Calculated properties

| Crystal | System | Theory | Remark | Result |
|---|---|---|---|---|
| amorphous Ga-Zn-O with Ga:Zn = 2:1 | 10 non-hydroxyl O atoms (those within 4 Å of the defect) at interstitial H (charge -1; as a hydroxyl; nearest metals Ga at 2.5 Å, Zn at 2.5 Å, Zn at 2.5 Å, Ga at 3.0 Å and Ga at 3.0 Å) | r2SCAN | not checked against measurements; a learned potential made the glass; metals trap two of the electrons; includes a lasting rearrangement of the glass; without the cell's charged background, about 0.2 eV higher per unit of positive charge | mean O 1s binding energy shift in the initial-state approximation, relative to the same atoms without the defect -0.02 eV |
| amorphous In-Ga-Zn-O (In:Ga:Zn = 1:4:1) | 12 O atoms (those within 4 Å of the defect) at an O vacancy (charge +2; the missing O was bonded to 3 In and 1 Ga; nearest metals In at 2.4 Å, In at 2.5 Å, In at 2.5 Å, Ga at 2.5 Å and Ga at 3.2 Å) | r2SCAN | not checked against measurements; a learned potential made the glass; includes a lasting rearrangement of the glass; without the cell's charged background, about 0.2 eV higher per unit of positive charge | mean O 1s binding energy shift in the initial-state approximation, relative to the same atoms without the defect -0.12 eV |
| amorphous In-Ga oxide (In:Ga = 1:5) | 15 O atoms (those within 4 Å of the defect) at an O vacancy holding one H (charge -1; as H on metal; the missing O was bonded to 3 Ga; nearest metals Ga at 1.8 Å, Ga at 1.8 Å, Ga at 2.0 Å, Ga at 3.3 Å and Ga at 3.6 Å) | r2SCAN | not checked against measurements; a learned potential made the glass; metals trap two of the electrons, and in HSE06 such forms are almost never as stable as charge +1; without the cell's charged background, about 0.2 eV higher per unit of positive charge | mean O 1s binding energy shift in the initial-state approximation, relative to the same atoms without the defect -0.15 eV |
| amorphous In-Ga-O with In:Ga = 2:1 | 13 O atoms (those within 4 Å of the defect) at an O vacancy holding one H (charge +1; as H on metal; the missing O was bonded to 4 In; nearest metals In at 2.0 Å, In at 2.3 Å, In at 2.4 Å, In at 2.5 Å and In at 3.3 Å) | r2SCAN | not checked against measurements; a learned potential made the glass; includes a lasting rearrangement of the glass; without the cell's charged background, about 0.2 eV higher per unit of positive charge | mean O 1s binding energy shift in the initial-state approximation, relative to the same atoms without the defect 0.02 eV |
| amorphous InGaZnO4 (a-InGaZnO4) | 11 non-hydroxyl O atoms (those within 4 Å of the defect) at interstitial H (charge +1; as a hydroxyl; nearest metals Zn at 2.6 Å, In at 2.6 Å, Ga at 2.6 Å, In at 2.7 Å and Zn at 2.8 Å) | r2SCAN | not checked against measurements; a learned potential made the glass; includes a lasting rearrangement of the glass; without the cell's charged background, about 0.2 eV higher per unit of positive charge | mean O 1s binding energy shift in the initial-state approximation, relative to the same atoms without the defect -0.03 eV |
| amorphous In-Ga-Zn-O (In:Ga:Zn = 3:2:1) | 102 O atoms, quenched sample no. 5, free of defects | r2SCAN | not checked against measurements; a learned potential made the glass | mean initial-state 1s binding energy of the 13 O atoms bound to 3 In and 1 Ga minus that of all O atoms -0.01 eV; mean initial-state 1s binding energy of the 8 O atoms bound to 3 In and 1 Zn minus that of all O atoms -0.10 eV; mean initial-state 1s binding energy of the 8 O atoms bound to 1 In and 2 Ga minus that of all O atoms 0.13 eV; average O 1s binding energy of the 4 atoms bound to 1 In, 2 Ga and 1 Zn relative to that of all O atoms (initial-state approximation) 0.37 eV; average O 1s binding energy of the 8 atoms bound to 1 In, 1 Ga and 1 Zn relative to that of all O atoms (initial-state approximation) -0.17 eV |
| amorphous In-Ga-Zn-O (In:Ga:Zn = 3:1:1) | 15 O atoms (those within 4 Å of the defect) at an O vacancy holding one H (charge -1; as H on metal; the missing O was bonded to 2 In, 1 Ga and 1 Zn; nearest metals Zn at 2.0 Å, Ga at 2.1 Å, In at 2.3 Å, In at 2.5 Å and In at 3.2 Å) | r2SCAN | not checked against measurements; a learned potential made the glass; it may ionize in a larger cell; metals trap two of the electrons, and in HSE06 such forms are almost never as stable as charge +1; without the cell's charged background, about 0.2 eV higher per unit of positive charge | mean O 1s binding energy shift in the initial-state approximation, relative to the same atoms without the defect -0.09 eV |